Formula  Space group  Case  Method  Remark  Result
SrGaTaO5  C2/c, no. 15  [010] axis strained by +1.5%, remaining dimensions unchanged  r2SCAN  -  calculated band gap Eg 4.01 eV
Nb3Co8Zn  P3m1, no. 156  -  SCAN+rVV10  -  net magnetization 0.80 Bohr magnetons per atom
Ni3Al4  R-3m, no. 166  -  r2SCAN  -  mass density 4.704 g/cm^3; mean nearest-neighbour (NN) spacing 2.398 angstrom; unit-cell edge length a 3.699 angstrom; c lattice constant 25.39 angstrom; average first-shell bond length around the Al site 2.490 angstrom
C6H6O4  P21, no. 4  -  LDA  doubtful  directionally averaged hole effective mass (harmonic mean) 4.393 m_0
cubic perovskite NaTaO3  -  -  mTASK  doubtful  average electron effective mass 0.43 m_0
Fe2NiZnP  P4/mmm, no. 123  -  PBEsol  not the ground state  B0 122 GPa
PbZnSSe  P63mc, no. 186  -  PBEsol  -  average electron effective mass 0.40 m_0
Ba2PbBr3I3  P-6, no. 174  -  HSE06  -  mass density 5.660 g/cm^3; mean nearest-neighbour (NN) spacing 3.344 angstrom
RuPd4CoSi3  Amm2, no. 38  -  MACE-MPA-0 (machine-learned potential)  -  cell volume per atom 13.7 Å3/atom
HfZr2CrC4  P-1, no. 2  chemically ordered, P-1  MACE-MPA-0 (machine-learned potential)  -  Hill-averaged shear modulus GH 138.3 GPa; Hill Young's modulus EH 339.1 GPa; max. Γ phonon freq. (computed cell) 686.8 cm-1; energy relative to the C2/m ordering 2.648 meV atom⁻¹; Hill-averaged Poisson ratio 0.227; longitudinal wave velocity of the polycrystalline aggregate 6.963 km/s
CoNi5  P-62m, no. 189  -  PBEsol  -  lowest zone-center optical phonon frequency (negative if imaginary) 154.6 cm-1
C18H8N4O2  C2/m, no. 12  pressurized to 2 GPa  r2SCAN+D3(BJ)  -  maximum distance from H to its first-shell neighbors 1.082 angstrom; (V − V0)/V0 -8.552 %
PbMnWO6  P312  -  MACE-MPA-0 (machine-learned potential)  without LO-TO splitting  ω_max(Γ) 740 cm-1
SbGa3S4Te2  Cm, no. 8  -  PET-MAD-S 1.6 (machine-learned potential)  -  formation energy per atom -0.51 eV atom⁻¹
V2Pt3S6Se4  P3m1, no. 156  -  HSE06+D3(BJ)  -  calculated band gap Eg 0.00 eV
Mn3Co2IrSi6  C2/m, no. 12  -  r2SCAN  -  average DOS within approximately ±0.4 eV of the Fermi level 0.293 states/eV per atom; Hill-averaged shear modulus GH 102.0 GPa; Hill Young's modulus EH 270.0 GPa; Hill-averaged Poisson ratio 0.324; longitudinal wave velocity of the polycrystalline aggregate 6.918 km/s; isotropic aggregate VS 3.531 km/s